DFT results

| Formula | Symmetry | System | Theory | Highest single-atom vibrational wavenumber with all other atoms frozen [cm-1] | Einstein wavenumber along the intermediate principal axis (all other atoms fixed) [cm-1] | Lowest vibrational wavenumber from the single-atom partial Hessian (all other atoms frozen) [cm-1] |
|---|---|---|---|---|---|---|
| 4H-SiC | - | silicon-site aluminum paired with interstitial oxygen (Al(Si)–O(i)), 4H polytype, charge +1, Cs symmetry, atom: the defect's O, with 1 C, 1 Si and 1 Al as neighbours | r2SCAN | 894 | 570 | 296 |
| w-AlN | - | aluminum-site boron paired with aluminum-site calcium (B(Al)–Ca(Al)), charge 0, Cs symmetry, atom: the defect's B, with 3 N as neighbours | r2SCAN | 949 | 779 | 647 |
| CaF2 | Fm-3m | O on F's site next to a vacancy of F, charge +1, C2v symmetry, atom: the defect's O, with 4 Ca and 4 F as neighbours | r2SCAN | 391 | 239 | 236 |